DFT results

We ran r²SCAN on ZrTi3O8 (space group Immm) (+1% biaxial strain in the (001) plane) and found that its hole mass (harmonic mean over directions) is 2.135 m_e, its energy relative to the unstrained cell is 3.939 meV/atom and its mean in-plane stress, positive in tension is 6.014 GPa.
When Ag2LiScCl6 (space group Fm-3m) is calculated with PBE (remark: doubtful), the hole mass (harmonic mean over directions) is 1.470 m_e.
We ran PBEsol on tetragonal strontium hafnium tin oxide (Sr<sub>2</sub>HfSnO<sub>6</sub>) (space group P4/mmm) (at 2.5 GPa) (remark: doubtful) and found that its hole mass (harmonic mean over directions) is 1.253 m_e.
When tetragonal Al<sub>2</sub>AsSb (space group P-4m2) is calculated with PBE, the hole mass (harmonic mean over directions) is 0.175 m_e, the shear modulus (Hill average) is 33.50 GPa, the Young's modulus (Hill average) is 83.91 GPa, the elastic constant C11 is 107.4 GPa and the elastic constant C12 is 21.39 GPa.
We ran vdW-DF2 on monoclinic HfZrGe<sub>2</sub>O<sub>8</sub> (space group C2/m) (remark: doubtful) and found that its hole mass (harmonic mean over directions) is 1.318 m_e.
We ran LDA on trigonal scandium indium aluminum oxide (ScInAl<sub>2</sub>O<sub>6</sub>) (space group P-3m1) and found that its hole mass (harmonic mean over directions) is 1.561 m_e.
When monoclinic zinc metasilicate (space group C2/m) (-1.5% uniaxial strain along [010]) is calculated with PBEsol (remark: doubtful), the hole mass (harmonic mean over directions) is 1.191 m_e.
When tetragonal scandium copper zirconium oxide (ScCuZr<sub>2</sub>O<sub>6</sub>) (space group I-42m) is calculated with PBEsol (remark: doubtful), the hole mass (harmonic mean over directions) is 2.899 m_e.
When orthorhombic titanium orthosilicate (space group Cmmm) is calculated with PBEsol, the hole mass (harmonic mean over directions) is 1.773 m_e, the shear modulus (Hill average) is 149.6 GPa and the Young's modulus (Hill average) is 375.9 GPa.
We ran PBE on Sr2HfTiO6 (space group Amm2) (-2.4% biaxial strain in the (010) plane) and found that its hole mass (harmonic mean over directions) is 1.216 m_e.
We ran WC on cubic caesium tin bromide (+2% uniaxial strain along [110], other dimensions held) and found that its hole mass (harmonic mean over directions) is 0.071 m_e.
We ran revTPSS on Ge3Si7 (space group Imm2) (+3% biaxial strain in the (001) plane, other dimensions held) and found that its hole mass (harmonic mean over directions) is 0.162 m_e.